Crystal & Space group & Case & Method & Result \\
\hline
Cu8Al & I4/mmm & - & GGA-PBEsol & average volume per atom 12 Å3/atom \\
Y2K2Se3S & #8 & - & PET-OMat-S (machine-learned potential) & enthalpy of formation -1.8 eV atom⁻¹ \\
CuIn4AlTe8 & P-42m & - & optB88-vdW & average volume per atom 35 Å3/atom \\
TaZrSi & #139 & strained +4.5% in shear between [001] and [100] & HSE & lowest zone-center optical phonon frequency (negative if imaginary) 132.9 cm⁻¹ \\